When CB4Cl6O (R3m, #160) is calculated with HSE06+D3, the calculated bandgap is 5.41 eV.